First-principles data

According to PW91, a (110) thin film of rhodium aluminide (about 8 Å thick, with Fe for the outermost Al) has an electronic density of states near the Fermi level (within about 0.2 eV) of 0.661 states/eV per atom, a spin polarisation in the vicinity of the Fermi level of -23.05 % and a largest local magnetic moment (spin contribution) of 3.218 μB. According to HSE06+D3(BJ), the (110) surface of CdO in F-43m (5.4 Å film) has an electron affinity of 4.43 eV. According to PBEsol, a (001) slab of monoclinic FeTi₂S₂Se₂ in C2/m, monoclinic (5.2 Å film) (remark: doubtful) has an electronic density of states near the Fermi level (within about 0.2 eV) of 0.678 states/eV per atom. At the vdW-DF-cx level, Cr on the Nb site in tetragonal ordered Ta₀.₅Nb₀.₅C in P4/mmm, tetragonal (1 in 8) (remark: doubtful: it includes the strain energy of another functional's geometry) shows a ΔE_sub of 1.85 eV. According to PET-OMat-S (machine-learned potential), monoclinic Na₄PdPtAs₄ in C2/m, monoclinic has a polycrystalline shear modulus in the Voigt-Reuss-Hill approximation of 12.31 GPa, a VRH-averaged elastic modulus E of 32.32 GPa, a maximum zone-centre phonon frequency ω_max of the modelled cell of 265.9 1/cm, a mixing enthalpy with respect to Cmcm Na₂PdAs₂ and Cmcm Na₂PtAs₂ of 0.178 meV/atom, a Poisson's ratio ν_H in the Hill approximation of 0.313 and an aggregate compressional wave velocity V_P of 3.003 km/s. At the LDA level, monoclinic ordered Cd₀.₇₅Zn₀.₂₅Se₀.₇₅S₀.₂₅ in Pm, monoclinic shows a formation energy per atom of -0.60 eV per atom. At the PBEsol level, N on the O site in trigonal Tl₂CO in P3m1, trigonal (1 in 9) shows an a-axis lattice constant of 3.752 Å, a cell parameter along the c axis of 5.950 Å, an average distance from the dopant site to its 4 nearest neighbors of 2.264 Å and a volumetric strain based on volume per atom of -0.345 %. At the PBE+D3(BJ) level, Sb on the Se site (site 4 of 5) in trigonal ordered Hf₀.₂Ti₀.₈Se₂ in P3̄m1, trigonal (10% Sb) shows an a-axis lattice constant of 3.512 Å, a cell parameter along the c axis of 29.95 Å, an average distance from the dopant site to its 3 nearest neighbors of 2.890 Å and a volumetric strain based on volume per atom of 0.677 %. At the vdW-DF level, a (010) slab of monoclinic NiAgAl₂ in C2/m, monoclinic (5.7 Å film) (remark: doubtful: it includes the strain energy of another functional's geometry) shows a specific surface energy of 1.16 J m⁻². At the PBE level, monoclinic CrWMoO₉ in P2/m, monoclinic (remark: doubtful: the cell and its end members may not have kept one structure) shows a mixing enthalpy with respect to Cmmm W₂MoO₉ and Cmmm Cr₂MoO₉ of 16.79 meV/atom. According to PBE, a (112̄0) thin film of gallium(III) phosphide (about 8 Å thick, with Sb for the outermost P) has a mean distance to the closest neighbouring atom of 2.428 Å, a height difference Δz between the highest and lowest atoms of 7.042 Å and a nearest-neighbor distance between a substituted site and the rest of the film of 2.614 Å. According to MACE-MPA-0+D3(BJ) (machine-learned potential), orthorhombic Al₃N₂P in Imm2, orthorhombic has an elastic Debye temperature θ_D of 699.4 K. At the B3LYP level, tetragonal ordered K₀.₅Rb₀.₅H in P4/mmm, tetragonal shows a theoretical band gap of 4.36 eV. At the PBEsol level, tetragonal YPtZn in I4mm, tetragonal shows a cell volume per atom of 18.6 Å3/atom. According to PET-OMat-S (machine-learned potential), Ge substituting for Al in LaYAl2O6 in R32 (1 in 8) has a ΔE_sub of 4.87 eV. At the PBEsol level, a neutral vacant F site (site 4 of 5) in orthorhombic Sr₃CaHF₇ in Amm2, orthorhombic (24-atom cell) shows a net μ_spin per cell of 1 μB and a largest local magnetic moment (spin contribution) of 0.041 μB. At the SevenNet-0 (machine-learned potential) level, hexagonal Ag₄B₃C in P6̄m2, hexagonal shows a bulk modulus B_0 of 111 GPa. At the PBEsol level, a (010) slab of orthorhombic indium(III) oxide in Pbcn, orthorhombic (8.4 Å film) (remark: doubtful: it includes the strain energy of another functional's geometry) shows a specific surface energy of 1.50 J m⁻². According to PBE, a (110) slab of orthorhombic VPdNi in Imm2, orthorhombic (10.8 Å film) has a specific surface energy of 1.92 J m⁻². At the HSE06+D3(BJ) level, F on the O site (3-fold site) in monoclinic Sr₂HfSnO₆ in C2/m, monoclinic (4.17% F) (remark: doubtful) shows a net μ_spin per cell of 0.500 μB and a largest local magnetic moment (spin contribution) of 0.072 μB. At the PBE+D3(BJ) level, a sheet of BiInTe3 in C2/m (1 layer) shows a cleaving energy of 0.46 J m⁻². At the PW91 level, Cl on the C site (next to 1 Nb and 5 Ti) in rhombohedral Ti₇NbC₄ in R3m, rhombohedral (25% Cl) shows an electronic density of states near the Fermi level (within about 0.4 eV) of 0.729 states/eV per atom. According to r2SCAN, a (112̄0) slab of trigonal ordered In₀.₂₅Ga₀.₇₅As₀.₅Sb₀.₅ in P3m1, trigonal (4.3 Å film) has a specific surface energy of 0.36 J m⁻². Experiment gives ZnS (cubic, F-43m) an electron affinity of 3.9 eV (298 K). According to PBEsol, the (10-10) surface of 6H-ZnS in P63mc (10.9 Å film) has an electron affinity of 4.16 eV. According to rev-vdW-DF2, an isolated sheet of monoclinic SnPtSe₄ in P2₁/m, monoclinic (1 layer) has an electron affinity of 4.69 eV. According to PBE, a neutral vacant Si site in monoclinic Ge₅Si in Cm, monoclinic (under +1% of biaxial strain in the (001) plane, 30-atom cell, Si-rich) (remark: doubtful: it includes the strain energy of another functional's geometry) has a formation energy E_f of 2.06 eV. According to r2SCAN, a neutral Ti-on-Ba antisite (site 2 of 2) in monoclinic Ba₂SrTi₃O₉ in Pm, monoclinic (30-atom cell) has an average outward relaxation of the first-neighbor shell around the defect of -0.032 Å and a largest atomic shift in the host crystal of 0.396 Å. According to PBE+D3(BJ), a neutral vacant S site (next to 3 Nb) in hexagonal NbMoS₄ in P6̄m2, hexagonal (24-atom cell, from the pure elements) has a formation energy E_f of 2.81 eV. According to r2SCAN+SOC, Au on the Li site in cubic LiPd₂Sn in Fm3̄m, cubic (1 in 8) has an electronic density of states near the Fermi level (within about 0.4 eV) of 0.389 states/eV per atom. Measurements on As (amorphous) find a band gap of 1.18 eV (300 K). At the HSEsol level, α-arsenic shows a theoretical band gap of 0.00 eV. At the LDA level, a neutral Zn-on-Ga antisite in rhombohedral IGZO in R3m, rhombohedral (28-atom cell, from the pure elements) (remark: doubtful: it includes the strain energy of another functional's geometry) shows a formation energy E_f of 2.54 eV. At the optB88-vdW level, a neutral Se-on-S antisite in trigonal ordered PtS₀.₅Se₁.₅ in P3m1, trigonal (24-atom cell, from the pure elements) (remark: doubtful: it includes the strain energy of another functional's geometry) shows a formation energy E_f of 0.51 eV.